Simulation summary

r2SCAN+rVV10 gives ethanol adsorbed on clean (110) surface of tungsten (1.13 nm² cell) a shortest distance from the molecule's O to the surface's W of 2.19 Å and a net Bader charge of the adsorbed molecule of 0.00 e.